Computed values

the aqueous equilibrium [Bi(NH3)3(H2O)3]³⁺ + NH3 + H2O ⇌ [Bi(NH3)4(H2O)4]³⁺ by DLPNO-CCSD(T)/CBS//B3LYP-D4 plus ωB97M-V/SMD solvation with no outer waters (remark: the same calculation in ωB97M-V/SMD missed its lab check; the method's mean absolute error on like measurements is 9.5 log units) -> lg K for complex formation at 25 °C 1.4
polar orthorhombic (Pca21) Hf0.5Zr0.5O2 with Gd on 6.25% of the cation sites, Ce on 3.12% of the cation sites and compensating vacancies on 1.56% of the O sites, stress-free, one quasi-random Zr15Hf14Gd2CeO63 cell by r2SCAN meta-GGA -> ⟨ε^S⟩, static relative permittivity 24.6, static dielectric tensor component ε_11 at fixed strain, with 1 along the long axis a 21.2, static relative permittivity ε_r along the b axis at constant strain 26.0, static k value along the polar c axis at fixed strain 26.6
isolated neutral H–K atom pair, lowest electronic state found, relative to the separate atoms by scalar-relativistic LDA (remark: not checked against measurements) -> pair potential V(r) at r = 0.05 Å 3924.9 eV, pair potential V(r) at r = 0.07 Å 2515.7 eV, pair potential V(r) at r = 0.1 Å 1507.5 eV, pair potential V(r) at r = 0.125 Å 1068.1 eV, pair potential V(r) at r = 0.15 Å 796.2 eV, pair potential V(r) at r = 0.2 Å 492.8 eV
the reaction Al(C2H5)3F* → Al(C2H5)3* + F* on Al/Rh-terminated RhAl(110) by harmonic transition-state theory on RPBE//rev-vdW-DF2 -> 300 °C reverse rate constant per site at unit coverages, log10(k/s⁻¹) 8.2
(2×2)-O_hcp/Ru(0001) at θ_O = 0.25, C atom (bonded to H and 2 C, and to Ru of the surface; one of 4 alike) of intact adsorbed benzaldehyde, coverage 0.99 per nm² by r²SCAN ΔSCF on r²SCAN+rVV10 geometries (remark: its lab check passed, but had no case like this; a bond of the surface opens) -> binding energy E_b of the carbon 1s level with respect to the Fermi energy after calibration to one experimental line 283.91 eV
amorphous Ga-Zn oxide (Ga:Zn = 1:5), O atom (bonded to 4 Zn; 3.44 Å from the defect) at an O vacancy (charge 0; the missing O was bonded to 1 Ga and 2 Zn; nearest metals Ga at 1.6 Å, Zn at 1.7 Å, Zn at 2.4 Å, Zn at 2.8 Å and Zn at 2.8 Å) by r2SCAN meta-GGA (remark: not checked against measurements; a learned potential made the glass; with the core hole its sign may differ) -> O 1s binding energy shift in the initial-state approximation, relative to the O mean in the pristine film 0.16 eV, O 1s BE shift (initial state only, same atom, defective minus pristine) 0.31 eV
α-cristobalite SiO2(101) with single silanols (one OH per surface Si) at 4.9 per nm², reaction O-H* + SiMe3Cl → O-SiMe2Cl* + CH4 (first ligand exchange), 1.63 nm² cell by ωB97M-V//r²SCAN+rVV10 with a CCSD(T) cluster correction (remark: not checked against measurements; other bonds change too) -> energy of reaction between isolated reactants and isolated products -1.56 eV, reaction energy from separated reactants to adsorbed products, before desorption -1.68 eV, energy of desorption of the gaseous product 0.11 eV
chlorinated monoclinic HfO2(-111), with 2.3 terminal Cl and 6.9 bridging Cl per nm², one impact of a neutral 25 eV Ar atom, incident along the normal, aimed at a point 0.1 Å from the highest atom, which is Cl, on a line that passes 0.07 Å from Cl 2.1 Å above the top and 0.70 Å from Hf 0.2 Å below the top, slab at 0 K, at the moment of the greatest force on the projectile by r2SCAN meta-GGA (remark: not checked against measurements; one trajectory, not a mean) -> potential energy U, with U = 0 for the slab at rest and the projectile infinitely far away 12.81 eV
O interstitial in an Ru(0001)/amorphous Al2O3/Ru(0001) stack, 1.4 Å from the electrode's outer plane at interface 2, 10.5×10¹³ per cm² by DFT (PBEsol) (remark: one site in one model; only its sign was checked against measurements) -> ΔΦ_B,n (> 0 when the effective work function increases) -0.06 eV
amorphous SiOCN with 11% H (modelled as Si40O40N18C10H14), reaction Si-N + HCl → Si-Cl + H-N of one molecule with one Si-N bond, at one 1.69 Å bond picked for a low transition state, with the attacked Si bonded to 2 O and 2 N, and the leaving N to 1 H and 2 Si at angles of 117° and 135° to the bond by PBE0-D3(BJ) on r²SCAN+rVV10 geometries (remark: the same calculation in r2SCAN+rVV10 missed its lab check on reaction energies; the glass is a bond-switching model; the attacked bond doesn't fully break) -> reaction energy ΔE referenced to the isolated molecule and the bare glass, negative if favorable -0.53 eV
gas-phase DI process e⁻ + PtBr2(CO)2 → 2e⁻ + PtBr2(CO)⁺ + CO by ωB97M-V//ωB97X-D3(BJ) (remark: not checked against measurements) -> 0 K thermochemical limit for the reaction 11.16 eV
elementary step MoO2Br2* + SiI3* → MoO2Br* + SiBrI3* on Si-terminated tetragonal MoSi2(112) by r²SCAN+rVV10//rev-vdW-DF2 (remark: this method puts whole depositions too far uphill; the surface itself rearranges) -> energy change of the surface reaction, each species adsorbed on its own 0.44 eV
GaAs (gallium arsenide), Cd on the Ga site, charge -1 by DFT (PBEsol) -> onsite force constant Φ_ii of the cadmium atom along any direction 7.4 eV/Å²
O vacancy near the interface of La-doped HfO2/SiO2 on Si(001), 0.2 Å into the amorphous HfO2 from interface 2, the first interface of SiO2 with HfO2, total charge +1, reaction: H in the O vacancy → the vacancy + H on a nearby anion by r2SCAN meta-GGA (remark: one path at one site in one model; not checked against measurements) -> forward activation energy 1.81 eV, back-reaction barrier, E_b,rev 0.06 eV, reaction energy ΔE_r (E_FS − E_IS) 1.75 eV
oxygen vacancy in amorphous indium–gallium–zinc oxide (In:Ga:Zn atomic ratio 3:2:1), Fermi level at the conduction band minimum, against ½O2 by HSE06 hybrid DFT (remark: a learned potential made the glass; not checked against measurements) -> standard deviation over samples of the formation energy at the most stable site, charge +2 0.24 eV, standard deviation over samples of the formation energy at the most stable site, charge 0 0.37 eV
CoSi2 (Fm-3m), Na on Co's site by PBEsol on r²SCAN geometries (remark: not checked against measurements) -> dissolution energy of Na with elemental bulk Na and Co as reference states 5.17 eV
Si(100)-(2×1), with one H on each dimer atom, reaction Si-H* + Hf(MeCp)2Me(OMe) → Si-Hf(MeCp)2(OMe)* + CH4 (ligand exchange on a hydrogen-ended surface), 1.18 nm² cell by r²SCAN+rVV10 (remark: not checked against measurements; includes a rearrangement after desorption) -> energy of desorption of the gaseous product -0.46 eV
aqueous cleavage of the Hf-O bond of Hf(OH)3-OSi(OH)3 (a cluster model of a silicate of Hf) by water, 3 further explicit waters, in pure water, hydrolysis by PBE0-D3(BJ)/SMD//B3LYP-D4 (remark: this method missed its lab check; includes the metal's uptake of water; the metal may hold too few waters; forms with a further bridge, which can be much lower, were left out) -> complexation free energy at 25 °C (reactant complex minus separated reactants) -32.2 kJ mol⁻¹, ΔG‡ (Hf–O cleavage, 25 °C, vs. separated reactants) 11.4 kJ mol⁻¹, product-complex free energy at 25 °C, referenced to the free reactants -15.5 kJ mol⁻¹
CH3O* → CH3* + O* on N/Ti-terminated TiN(100) by RPBE//rev-vdW-DF2 (remark: a structure isn't fully relaxed) -> activation energy from the adsorbed reactant 2.07 eV
pristine W(110), reaction HfCp2Me2 → Hf(C5H5)2Me* + Me* (HfCp2Me2 = bis(cyclopentadienyl)dimethylhafnium) at a full inhibitor layer of butylphosphonic acid (bound by BuPO3H2 → PC4H10O3* + ½ H2; 5.4 per nm²), 1.48 nm² cell, gas at 10 Pa by transition-state theory on r²SCAN+rVV10 (remark: not checked against measurements; a surface atom is drawn up, over an unknown barrier; from a constrained structure, not a true saddle; its electronic state is in doubt; the final products' energy is unknown; the inhibitors move aside, over an unknown barrier; with estimated vibrations) -> log10(r_net / s⁻¹) per site at 150 °C, competing reactions neglected -134.3, log10(r_net / s⁻¹) per site at 250 °C, competing reactions neglected -109.4, log10(r_net / s⁻¹) per site at 350 °C, competing reactions neglected -92.4
oxygen vacancy in amorphous InGaZnO4, 168-atom sample no. 8 by HISS + transition-state theory with r²SCAN prefactors (remark: a learned potential made the glass; not checked against measurements; corrected for the glass's own relaxation; a lower path may be missing) -> log₁₀ D_eff (cm² s⁻¹) at 100 °C, accounting for trapping in charge state 0, with the Fermi level at the conduction-band minimum -30.6, log₁₀ D_eff (cm² s⁻¹) at 200 °C, accounting for trapping in charge state 0, with the Fermi level at the conduction-band minimum -24.1, log₁₀ D_eff (cm² s⁻¹) at 300 °C, accounting for trapping in charge state 0, with the Fermi level at the conduction-band minimum -19.9, log₁₀ D_eff (cm² s⁻¹) at 400 °C, accounting for trapping in charge state 0, with the Fermi level at the conduction-band minimum -17.0
an isolated pair of neutral Sn and Sb atoms, lowest electronic state found, the interaction energy over the bare nuclei's repulsion by scalar-relativistic r²SCAN (remark: not checked against measurements) -> screening function χ at an internuclear separation of 2.4 Å -0.000134
bixbyite In2O3 (Ia-3), F on O's site next to Mg on In's site, charge +1, spin 1/2, on the In site with 6 O at a mean 2.18 Å, about C1 symmetry, nucleus: O with 2 In at 2.19 to 2.29 Å and 1 Mg at 2.22 Å, with the most spin by HSE06 hybrid DFT -> isotropic ¹⁷O hyperfine constant A_iso -43.4 MHz, uniaxial hyperfine constant b of the oxygen-17 nucleus (A∥ = a + 2b) -120 MHz, ¹⁷O C_Q -14.1 MHz, asymmetry of the EFG tensor 0.15, N↑ − N↓ in the atom's Voronoi cell 0.810 electrons, integrated s spin density inside the atomic PAW sphere 0.011 electrons
a 3-layer stack of GaS in AbbA BccB AbbA stacking, sites lettered from the bottom, anions in capitals by rev-vdW-DF2 with spin-orbit coupling (remark: not checked against measurements) -> ΔV (electrostatic potential averaged over atomic sites, layer 2 − layer 1, counted from the bottom) -9.6 mV, ΔV (electrostatic potential averaged over atomic sites, layer 3 − layer 2, counted from the bottom) 9.6 mV